{"compound": "Sc3NiC4", "space_group": "#71", "system": "r2SCAN-relaxed structure, a < b < c", "method": "PBEsol + Boltzmann transport with a constant mean free path", "remark": "not checked against measurements", "[ρ(B) − ρ(0)]/ρ(0) (orbital, B ⊥ J, mean of three axes, Bλ = 100 T nm) [%]": 1.2, "[ρ(B) − ρ(0)]/ρ(0) (orbital, B ⊥ J, mean of three axes, Bλ = 1000 T nm) [%]": 42, "three-axis-averaged longitudinal orbital magnetoresistance at Bλ = 100 T·nm [%]": 0.33, "three-axis-averaged longitudinal orbital magnetoresistance at Bλ = 1000 T·nm [%]": 6.4}
{"compound": "SrCu2Ge2", "space_group": "#139", "system": "relaxed using the r2SCAN functional", "method": "r²SCAN + Boltzmann transport with a constant mean free path", "remark": "not checked against measurements", "[ρ(B) − ρ(0)]/ρ(0) (orbital, B ⊥ J, mean of three axes, Bλ = 100 T nm) [%]": 0.69, "[ρ(B) − ρ(0)]/ρ(0) (orbital, B ⊥ J, mean of three axes, Bλ = 1000 T nm) [%]": 21, "three-axis-averaged longitudinal orbital magnetoresistance at Bλ = 100 T·nm [%]": 0.20, "three-axis-averaged longitudinal orbital magnetoresistance at Bλ = 1000 T·nm [%]": 7.1}
{"compound": "LaAg2Si2", "space_group": "#139", "system": "relaxed using the r2SCAN functional", "method": "r²SCAN + Boltzmann transport with a constant mean free path", "remark": "not checked against measurements", "[ρ(B) − ρ(0)]/ρ(0) (orbital, B ⊥ J, mean of three axes, Bλ = 100 T nm) [%]": 0.75, "[ρ(B) − ρ(0)]/ρ(0) (orbital, B ⊥ J, mean of three axes, Bλ = 1000 T nm) [%]": 20, "three-axis-averaged longitudinal orbital magnetoresistance at Bλ = 100 T·nm [%]": 0.52, "three-axis-averaged longitudinal orbital magnetoresistance at Bλ = 1000 T·nm [%]": 16}
{"compound": "CaRu2P2", "space_group": "I4/mmm", "system": "r2SCAN structure", "method": "r²SCAN + Boltzmann transport with a constant mean free path", "remark": "not checked against measurements", "[ρ(B) − ρ(0)]/ρ(0) (orbital, B ⊥ J, mean of three axes, Bλ = 100 T nm) [%]": 0.36, "[ρ(B) − ρ(0)]/ρ(0) (orbital, B ⊥ J, mean of three axes, Bλ = 1000 T nm) [%]": 15, "three-axis-averaged longitudinal orbital magnetoresistance at Bλ = 100 T·nm [%]": 0.14, "three-axis-averaged longitudinal orbital magnetoresistance at Bλ = 1000 T·nm [%]": 5.7}
{"compound": "Cd3In", "space_group": "Pm-3m", "system": "r2SCAN structure", "method": "r²SCAN + Boltzmann transport with a constant mean free path", "remark": "not checked against measurements; the lattice has imaginary phonons at 295 K in one or more functionals", "[ρ(B) − ρ(0)]/ρ(0) (orbital, B ⊥ J, mean of three axes, Bλ = 100 T nm) [%]": 2.4, "[ρ(B) − ρ(0)]/ρ(0) (orbital, B ⊥ J, mean of three axes, Bλ = 1000 T nm) [%]": 52, "three-axis-averaged longitudinal orbital magnetoresistance at Bλ = 100 T·nm [%]": 2.0, "three-axis-averaged longitudinal orbital magnetoresistance at Bλ = 1000 T·nm [%]": 35}
{"compound": "ScNiSi3", "space_group": "#65", "system": "r2SCAN-optimized geometry with lattice parameters c < a < b", "method": "LAK + Boltzmann transport with a constant mean free path", "remark": "not checked against measurements", "[ρ(B) − ρ(0)]/ρ(0) (orbital, B ⊥ J, mean of three axes, Bλ = 100 T nm) [%]": 2.4, "[ρ(B) − ρ(0)]/ρ(0) (orbital, B ⊥ J, mean of three axes, Bλ = 1000 T nm) [%]": 57, "three-axis-averaged longitudinal orbital magnetoresistance at Bλ = 100 T·nm [%]": 0.90, "three-axis-averaged longitudinal orbital magnetoresistance at Bλ = 1000 T·nm [%]": 17}
{"compound": "C14 SrMg2", "system": "relaxed using the r2SCAN functional", "method": "r²SCAN with spin–orbit coupling + Boltzmann transport with a constant mean free path", "remark": "not checked against measurements", "[ρ(B) − ρ(0)]/ρ(0) (orbital, B ⊥ J, mean of three axes, Bλ = 100 T nm) [%]": 6.0, "[ρ(B) − ρ(0)]/ρ(0) (orbital, B ⊥ J, mean of three axes, Bλ = 1000 T nm) [%]": 120, "three-axis-averaged longitudinal orbital magnetoresistance at Bλ = 100 T·nm [%]": 2.3, "three-axis-averaged longitudinal orbital magnetoresistance at Bλ = 1000 T·nm [%]": 24}
{"compound": "CaAu2Si2", "space_group": "#139", "system": "relaxed using the r2SCAN functional", "method": "HSE06 + Boltzmann transport with a constant mean free path", "remark": "not checked against measurements", "[ρ(B) − ρ(0)]/ρ(0) (orbital, B ⊥ J, mean of three axes, Bλ = 100 T nm) [%]": 0.54, "[ρ(B) − ρ(0)]/ρ(0) (orbital, B ⊥ J, mean of three axes, Bλ = 1000 T nm) [%]": 19, "three-axis-averaged longitudinal orbital magnetoresistance at Bλ = 100 T·nm [%]": 0.25, "three-axis-averaged longitudinal orbital magnetoresistance at Bλ = 1000 T·nm [%]": 11}
{"compound": "BaIr2B2", "space_group": "#139", "system": "relaxed using the r2SCAN functional", "method": "r²SCAN with spin–orbit coupling + Boltzmann transport with a constant mean free path", "remark": "not checked against measurements", "[ρ(B) − ρ(0)]/ρ(0) (orbital, B ⊥ J, mean of three axes, Bλ = 100 T nm) [%]": 1.0, "[ρ(B) − ρ(0)]/ρ(0) (orbital, B ⊥ J, mean of three axes, Bλ = 1000 T nm) [%]": 43, "three-axis-averaged longitudinal orbital magnetoresistance at Bλ = 100 T·nm [%]": 0.30, "three-axis-averaged longitudinal orbital magnetoresistance at Bλ = 1000 T·nm [%]": 9.2}
{"compound": "Ta2PdSe6", "space_group": "#12", "system": "structure optimized with r2SCAN, axes chosen so that a > c > b", "method": "HSE06 + Boltzmann transport with a constant mean free path", "remark": "not checked against measurements; without dispersion, so weakly bound layers or chains may lie too far apart", "[ρ(B) − ρ(0)]/ρ(0) (orbital, B ⊥ J, mean of three axes, Bλ = 100 T nm) [%]": 4.4, "[ρ(B) − ρ(0)]/ρ(0) (orbital, B ⊥ J, mean of three axes, Bλ = 1000 T nm) [%]": 95, "three-axis-averaged longitudinal orbital magnetoresistance at Bλ = 100 T·nm [%]": 4.6, "three-axis-averaged longitudinal orbital magnetoresistance at Bλ = 1000 T·nm [%]": 63}
{"compound": "Heusler Ni2TiSn", "system": "relaxed using the r2SCAN functional", "method": "r²SCAN + Boltzmann transport with a constant mean free path", "remark": "not checked against measurements; the lattice has imaginary phonons at 295 K in one or more functionals", "[ρ(B) − ρ(0)]/ρ(0) (orbital, B ⊥ J, mean of three axes, Bλ = 100 T nm) [%]": 0.56, "[ρ(B) − ρ(0)]/ρ(0) (orbital, B ⊥ J, mean of three axes, Bλ = 1000 T nm) [%]": 35, "three-axis-averaged longitudinal orbital magnetoresistance at Bλ = 100 T·nm [%]": 0.16, "three-axis-averaged longitudinal orbital magnetoresistance at Bλ = 1000 T·nm [%]": 2.7}
{"compound": "YGaI", "space_group": "#164", "system": "relaxed using the r2SCAN functional", "method": "LAK + Boltzmann transport with a constant mean free path", "remark": "not checked against measurements; without dispersion, so weakly bound layers or chains may lie too far apart", "[ρ(B) − ρ(0)]/ρ(0) (orbital, B ⊥ J, mean of three axes, Bλ = 100 T nm) [%]": 1.3, "[ρ(B) − ρ(0)]/ρ(0) (orbital, B ⊥ J, mean of three axes, Bλ = 1000 T nm) [%]": 61, "three-axis-averaged longitudinal orbital magnetoresistance at Bλ = 100 T·nm [%]": 0.13, "three-axis-averaged longitudinal orbital magnetoresistance at Bλ = 1000 T·nm [%]": 2.7}
{"compound": "Lu2Pd2Pb", "space_group": "#127", "system": "relaxed using the r2SCAN functional", "method": "HSE06 + Boltzmann transport with a constant mean free path", "remark": "not checked against measurements", "[ρ(B) − ρ(0)]/ρ(0) (orbital, B ⊥ J, mean of three axes, Bλ = 100 T nm) [%]": 1.5, "[ρ(B) − ρ(0)]/ρ(0) (orbital, B ⊥ J, mean of three axes, Bλ = 1000 T nm) [%]": 36, "three-axis-averaged longitudinal orbital magnetoresistance at Bλ = 100 T·nm [%]": 0.66, "three-axis-averaged longitudinal orbital magnetoresistance at Bλ = 1000 T·nm [%]": 9.0}
{"compound": "BaAl2Ge2", "space_group": "Pnma", "system": "r2SCAN structure, axes b < a < c", "method": "LAK + Boltzmann transport with a constant mean free path", "remark": "not checked against measurements; its Fermi surface is small, so slight doping could change this greatly", "[ρ(B) − ρ(0)]/ρ(0) (orbital, B ⊥ J, mean of three axes, Bλ = 100 T nm) [%]": 5.5, "[ρ(B) − ρ(0)]/ρ(0) (orbital, B ⊥ J, mean of three axes, Bλ = 1000 T nm) [%]": 290, "three-axis-averaged longitudinal orbital magnetoresistance at Bλ = 100 T·nm [%]": 0.49, "three-axis-averaged longitudinal orbital magnetoresistance at Bλ = 1000 T·nm [%]": 3.6}
{"compound": "AgMo6Te6", "space_group": "#12", "system": "structure optimized with r2SCAN, axes chosen so that a > c > b", "method": "r²SCAN with spin–orbit coupling + Boltzmann transport with a constant mean free path", "remark": "not checked against measurements; without dispersion, so weakly bound layers or chains may lie too far apart", "[ρ(B) − ρ(0)]/ρ(0) (orbital, B ⊥ J, mean of three axes, Bλ = 100 T nm) [%]": 0.52, "[ρ(B) − ρ(0)]/ρ(0) (orbital, B ⊥ J, mean of three axes, Bλ = 1000 T nm) [%]": 25, "three-axis-averaged longitudinal orbital magnetoresistance at Bλ = 100 T·nm [%]": 0.28, "three-axis-averaged longitudinal orbital magnetoresistance at Bλ = 1000 T·nm [%]": 11}
{"compound": "WAl12", "space_group": "#204", "system": "relaxed using the r2SCAN functional", "method": "LAK + Boltzmann transport with a constant mean free path", "remark": "not checked against measurements", "[ρ(B) − ρ(0)]/ρ(0) (orbital, B ⊥ J, mean of three axes, Bλ = 100 T nm) [%]": 4.3, "[ρ(B) − ρ(0)]/ρ(0) (orbital, B ⊥ J, mean of three axes, Bλ = 1000 T nm) [%]": 100, "three-axis-averaged longitudinal orbital magnetoresistance at Bλ = 100 T·nm [%]": 2.5, "three-axis-averaged longitudinal orbital magnetoresistance at Bλ = 1000 T·nm [%]": 44}